| Compound | Space group | Case | Theory | Remark | Result |
|---|---|---|---|---|---|
| MoCl₄ adsorbate on the Si termination of hexagonal MoSi₂(101̄1) | - | - | detailed balance with unit sticking on r2SCAN+rVV10//rev-vdW-DF2 | the same calculation in rev-vdW-DF2 missed its lab check on binding energies; the surface itself rearranges; some starts fell apart, so it may be short-lived | log10 k_des (s⁻¹) at 200 °C -7.2; log10 k_des (s⁻¹) at 300 °C -2.8; log10 k_des (s⁻¹) at 400 °C 0.2 |
| aqueous cleavage of the Sb-O bond of Sb(OH)2-OSb(OH)2 (a cluster model of the native oxide of a III-V compound of Sb) by HF | - | 3 additional explicit water molecules, 1 M etchant, associative mechanism, second alternative to the lowest pathway found | PBE0-D3(BJ)/SMD//B3LYP-D4 | this method missed its lab check; rough, as a constrained structure stands in for a saddle | Gibbs free energy barrier at 25 °C (largest rise from the reactants or any preceding minimum) 42.2 kJ/mol |
| low-density amorphous structure of InGaZnO₄ at 4.75 grams per cubic centimetre | - | O atom (neighbours Zn at 1.83 Å (which has 3 O), In at 2.15 Å (6 O), In at 2.20 Å (6 O)), defect-free quenched configuration #8 | r2SCAN ΔSCF | not checked against measurements; a learned potential made the glass | core-electron binding energy shift ΔCEBE of O 1s from the O mean in the defect-free film -0.90 eV |
| HCHO_ad → CH₂_ad + O_ad on IrSi (011) (Si-terminated, axes b < a < c) | - | - | rev-vdW-DF2 | this method missed its lab check | activation energy from the adsorbed reactant 1.20 eV; apparent activation energy relative to the gas-phase reactant -0.65 eV |
| gaseous Pt(CO)3 | - | name: tricarbonylplatinum | ωB97M-V//ωB97X-D3(BJ) | - | IE_ad 8.40 eV |
| amorphous indium gallium zinc oxide with an atomic ratio of In:Ga:Zn = 3:1:2 | - | O atom (bonded to 2 In and 2 Zn; 2.94 Å from the defect) at an O vacancy holding one H (charge +1; as H on metal; the missing O was bonded to 3 In and 1 Zn; nearest metals Zn at 1.8 Å, In at 2.1 Å, In at 2.5 Å, In at 2.6 Å and Zn at 3.6 Å) | r2SCAN | not checked against measurements; a learned potential made the glass; without the cell's charged background, about 0.2 eV higher per unit of positive charge; with the core hole its sign may differ | initial-state O 1s core-level binding energy shift relative to the O average in the defect-free film 0.00 eV; initial-state ΔBE(O 1s) vs. the same atom without the defect 0.07 eV |
| a 2-atom Rh cluster on monolayer 1T-PtSe2 | - | lowest form found, unreacted with the surface | HSE06+D3(BJ)//r2SCAN+rVV10 | the same calculation in r2SCAN+rVV10 missed its lab check; rests on an intact structure that is metastable against reacting with the surface | average adatom–adatom binding energy per atom of the cluster, isolated-adatom reference (positive = attractive) 0.24 eV; energy to remove one atom from the cluster as an isolated adatom 0.49 eV; binding energy per atom relative to free atoms (positive = bound) 2.78 eV |
| an isolated pair of neutral Mo and Lu atoms | - | lowest electronic state found | scalar-relativistic r2SCAN | - | energy of the next electron configuration found above the lowest at 1.8 Å separation 0.65 eV; energy of the next electron configuration found above the lowest at 2 Å separation 0.87 eV; energy of the next electron configuration found above the lowest at 2.2 Å separation 0.55 eV |
| the reaction Co(acac)2* → Co(CH3C(O)CHC(CH2)O)(acac)* + H* on Co/Si-terminated CoSi(100) | - | acac: acetylacetonate | r2SCAN+rVV10//rev-vdW-DF2 | this method puts whole depositions too far uphill; the energy of spin polarization is rev-vdW-DF2's; may be bound too weakly, as this method favours another spin; the slab's lower magnetic state isn't used | reaction energy with each species adsorbed separately 0.18 eV |
| a-InZnO (In:Zn = 1:5) | - | O atom (bonded to 1 In and 3 Zn; 3.64 Å from the defect) at an O vacancy (charge +2; the missing O was bonded to 4 Zn; nearest metals Zn at 2.0 Å, Zn at 2.4 Å, Zn at 2.4 Å, Zn at 2.5 Å and Zn at 3.2 Å) | r2SCAN | not checked against measurements; a learned potential made the glass; includes a lasting rearrangement of the glass; without the cell's charged background, about 0.2 eV higher per unit of positive charge; with the core hole its sign may differ | initial-state O 1s core-level binding energy shift relative to the O average in the defect-free film 0.22 eV; initial-state ΔBE(O 1s) vs. the same atom without the defect 0.21 eV |
| the gas-phase dissociation MoO2Cl2(SMe2)⁻ → MoO2Cl(SMe2) + Cl⁻ | - | - | ωB97M-V//ωB97X-D3(BJ) | not checked against measurements | energy change on dissociation at 0 K 2.09 eV |
| cubic Ge | #227 | Ge-site C at the (111) ESF, defect charge of 0 | r2SCAN (VASP) | - | defect relaxation volume away from the fault, in the bulk-like region -26.2 Å³ |
| gaseous CH3CH | - | - | ωB97M-V//ωB97X-D3(BJ) | not checked against measurements; a ground state's spin is unsure | adiabatic EA 0.36 eV |
| anatase TiO2 with 1 Ca for Ti and 2 Ta for Ti in 8 formula units | - | lowest arrangement found, stress-free, space group P1, the ideal anatase cell's axes a ≤ b | r2SCAN+rVV10 | not checked against measurements | a-axis lattice constant 3.781 angstrom; lattice constant b 3.857 angstrom; lattice constant c 10.257 angstrom; volume per f.u. 37.39 Å³; largest absolute difference between a cell angle and 90° 0.3 deg |
| wurtzite GaN | P63mc | Zr on Ga's site, charge +1, no free-carrier scattering, 1e20 defects/cm³, averaged over directions | PBEsol (partly with r2SCAN force constants) + T-matrix and Boltzmann transport | the same calculation in r2SCAN missed its lab check on dopants that give free carriers; the defect's scattering is probably a little low; from a small supercell, whose images affect the defect strongly | lattice thermal conductivity (LTC) at T = 200 K 211 W/m·K; lattice thermal conductivity (LTC) at T = 400 K 112 W/m·K; lattice thermal conductivity (LTC) at T = 600 K 76.5 W/m·K |
| intermediate in the addition reaction WOF₄ + BH₃ → WH(BH₂O)F₄ in the gas phase | - | on the singlet surface, new bonds made with the old ones still present | ωB97X-D3(BJ) | - | length of the B–H bond that is cleaved in the reaction 1.33 angstrom; B–H Mayer BO (bond cleaved in the reaction) 0.52; W-H internuclear distance for the bond formed in going from reactants to products 1.92 angstrom; Mayer bond index of the W-H bond that the reaction creates 0.44; B-O internuclear distance for the bond formed in going from reactants to products 1.54 angstrom; Mayer bond index of the B-O bond that the reaction creates 0.64 |